At the DFT-r2SCAN level, Y2Al (P63/mmc) shows an electrons per atom (filled shells, Y 4d) of 2.0, a band centre from the Fermi level (filled shells, Y 4d) of -1.41 eV, an electrons per atom (filled shells, Al 3p) of 2.5 and a band centre from the Fermi level (filled shells, Al 3p) of -1.59 eV.

At the r2SCAN+rVV10 level, C14H12BBrN2O2 (C2/m) shows an electrons per atom (filled shells, O 2p) of 4.9, a band centre from the valence band top (filled shells, O 2p) of -3.39 eV, an electrons per atom (filled shells, N 2p) of 3.6, a band centre from the valence band top (filled shells, N 2p) of -3.70 eV, an electrons per atom (filled shells, Br 4p) of 5.0 and a band centre from the valence band top (filled shells, Br 4p) of -2.03 eV.

According to r2SCAN+rVV10, RbK2Bi (P-6m2, no. 187) has an electrons per atom (filled shells, Bi 6p) of 4.7 and a band centre from the valence band top (filled shells, Bi 6p) of -0.37 eV.

At the DFT-r2SCAN level, Ag2Mg2SeO6 (C2/m, no. 12) shows an electrons per atom (filled shells, Ag 4d) of 9.8, a band centre from the valence band top (filled shells, Ag 4d) of -2.75 eV, an electrons per atom (filled shells, Se 4p) of 1.4, a band centre from the valence band top (filled shells, Se 4p) of -7.28 eV, an electrons per atom (filled shells, O 2p) of 5.1 and a band centre from the valence band top (filled shells, O 2p) of -3.63 eV.

According to DFT-r2SCAN, YFe5P3 (Pnma) has an electrons per atom (filled shells, Y 4d) of 2.5, a band centre from the Fermi level (filled shells, Y 4d) of -3.67 eV, an electrons per atom (filled shells, Fe 3d) of 6.8, a band centre from the Fermi level (filled shells, Fe 3d) of -3.03 eV, an electrons per atom (filled shells, P 3p) of 4.0 and a band centre from the Fermi level (filled shells, P 3p) of -5.12 eV.

At the DFT-r2SCAN level, NbV3Ga2C2 (P3m1, no. 156) shows an electrons per atom (filled shells, Nb 4d) of 4.1, a band centre from the Fermi level (filled shells, Nb 4d) of -3.27 eV, an electrons per atom (filled shells, V 3d) of 3.9, a band centre from the Fermi level (filled shells, V 3d) of -2.63 eV, an electrons per atom (filled shells, Ga 4s) of 1.2 and a band centre from the Fermi level (filled shells, Ga 4s) of -6.52 eV.

According to DFT-r2SCAN, Sr2Pt6AlP (R-3m, no. 166) has an electrons per atom (filled shells, Pt 5d) of 9.1, a band centre from the Fermi level (filled shells, Pt 5d) of -3.18 eV, an electrons per atom (filled shells, Al 3p) of 2.4, a band centre from the Fermi level (filled shells, Al 3p) of -3.36 eV, an electrons per atom (filled shells, P 3p) of 3.7 and a band centre from the Fermi level (filled shells, P 3p) of -5.27 eV.

At the DFT-r2SCAN level, CuFeCr4Se8 (F-43m, no. 216) shows an electrons per atom (filled shells, Cu 3d) of 9.7, a band centre from the valence band top (filled shells, Cu 3d) of -2.07 eV, an electrons per atom (filled shells, Fe 3d) of 6.2, a band centre from the valence band top (filled shells, Fe 3d) of -4.35 eV, an electrons per atom (filled shells, Cr 3d) of 4.7 and a band centre from the valence band top (filled shells, Cr 3d) of -2.43 eV.

At the DFT-r2SCAN level, Ag12Ga6Al (R-3, no. 148) shows an electrons per atom (filled shells, Al 3p) of 2.6 and a band centre from the Fermi level (filled shells, Al 3p) of -3.43 eV.

At the r2SCAN+rVV10 level, Ba6SnTe3I2 (C2/m, no. 12) shows an electrons per atom (filled shells, Te 5s) of 1.9, a band centre from the valence band top (filled shells, Te 5s) of -10.92 eV, an electrons per atom (filled shells, Te 5p) of 5.4, a band centre from the valence band top (filled shells, Te 5p) of -2.62 eV, an electrons per atom (filled shells, I 5p) of 5.7 and a band centre from the valence band top (filled shells, I 5p) of -4.62 eV.

At the r2SCAN+U level, SrCoF6 (C2/m, no. 12) shows an electrons per atom (filled shells, Co 3d) of 6.7, a band centre from the valence band top (filled shells, Co 3d) of -3.57 eV, an electrons per atom (filled shells, F 2p) of 5.6 and a band centre from the valence band top (filled shells, F 2p) of -2.21 eV.

According to DFT-r2SCAN, Sc2WRuC3 (Cm, no. 8) has an electrons per atom (filled shells, Sc 3d) of 1.8, a band centre from the Fermi level (filled shells, Sc 3d) of -2.85 eV, an electrons per atom (filled shells, W 5d) of 4.7, a band centre from the Fermi level (filled shells, W 5d) of -3.79 eV, an electrons per atom (filled shells, Ru 4d) of 7.0 and a band centre from the Fermi level (filled shells, Ru 4d) of -3.45 eV.